Simulation summary

We ran DFT (r2SCAN) on Co2CaSiSb (I4mm) ((001)-plane biaxial strain: -2.4%) and found that its (001) out-of-plane strain is 2.891 %.

When AgNi3Fe2 (P4/mmm) is calculated with DFT (PBEsol), the lowest Γ-point phonon frequency excluding acoustic modes (imaginary reported as negative) is 87.90 cm^-1.

When NiNb5 (Cmmm) is calculated with hybrid DFT (HSE06) (remark: without LO-TO splitting), the top zone-centre optical mode is 251 cm^-1.

We ran DFT (r2SCAN) on LiNaGeF6 (P312) and found that its mass density is 3.380 g/cc, its ⟨d_NN⟩ is 1.883 Å, its unit-cell parameter a is 5.032 Å, its lattice parameter c is 4.852 Å and its Na-site bond length averaged over the 6 nearest neighbours is 2.312 Å.

We ran hybrid DFT (HSE06) on MnCdTe2 (Pmm2) (remark: not the ground state) and found that its atomic volume is 34.1 Å3/atom.

When Hf3Ge3N8 (R-3m) is calculated with DFT (PBEsol), the calculated smallest valence-to-conduction band gap at the same k-point is 1.660 eV.

We ran hybrid DFT (HSE06) on NbCaNO2 (I4cm) (in the unit cell of SrNbNO2) and found that its ⟨d_NN⟩ is 2.014 Å and its Ca-site bond length averaged over the 8 nearest neighbours is 2.730 Å.

We ran optB86b-vdW on SrCaLa4In2N2 (I4/mmm) and found that its density of states N(E) averaged over approximately E_F ± 0.2 eV is 0.531 states/eV per atom.

When LaO (Fddd) is calculated with hybrid DFT (HSE06), the calculated VBM–CBM gap is 0.00 eV. Experiment gives LaO (NaCl type, Fm-3m) a band gap of 0 eV (metallic, no gap).

When V5TiC4N2 (C2) is calculated with DFT (r2SCAN), the mass density is 5.827 g/cc, the ⟨d_NN⟩ is 2.027 Å, the unit-cell parameter a is 5.089 Å, the b-axis lattice constant is 8.835 Å, the lattice parameter c is 5.091 Å and the lattice angle β of the conventional cell is 109.5 deg.

We ran DFT (PBEsol) on InGeSb (P213) and found that its density of states N(E) averaged over approximately E_F ± 0.4 eV is 0.542 states/eV per atom.

When ordered In0.5Ga0.5Bi (P-4m2) (in the unit cell of InGaSb2) is calculated with DFT (PBEsol), the density of states N(E) averaged over approximately E_F ± 0.2 eV is 0.079 states/eV per atom.

When Nb2VMo (F-43m) is calculated with SCAN, the atomic volume is 16.2 Å3/atom.

When PbGe2Si7 (R3m) is calculated with DFT (r2SCAN), the atomic volume is 22.3 Å3/atom.

We ran PET-MAD-S 1.6 (machine-learned potential) on GaAl3As2Bi2 (P3m1) and found that its heat of formation is -0.19 eV per atom.

We ran DFT (PBEsol) on AlGaAsSb (P3m1) and found that its heat of formation is -0.22 eV per atom.

When Mn4Mo (I4/m) is calculated with DFT (r2SCAN) (remark: doubtful), the atomic volume is 14.8 Å3/atom.

When SnGe2S6 (C2/c) is calculated with DFT (PBEsol), the incompressibility is 20 GPa.

We ran MACE-MPA-0 (machine-learned potential) on CaFe2Al3 (P4/mmm) (+1.12% shear strain between [110] and [001]) (remark: without LO-TO splitting) and found that its top zone-centre optical mode is 279 cm^-1.

When LuAlCO (R-3m) is calculated with DFT (PBEsol), the atomic volume is 12.6 Å3/atom.

When Cu2Ni3La (P6/mmm) (+2.4% biaxial strain in (0001), no Poisson relaxation) is calculated with hybrid DFT (HSE06) (remark: without LO-TO splitting), the top zone-centre optical mode is 266 cm^-1.

When MgZr2Sn (P4/mmm) is calculated with DFT (r2SCAN), the atomic volume is 21.7 Å3/atom.

When InAuSTe (Cc) is calculated with WC, the calculated smallest valence-to-conduction band gap at the same k-point is 1.950 eV.

We ran DFT (PBEsol) on GaCs2Cl5 (I4mm) and found that its effective mass of electrons is 0.66 mₑ.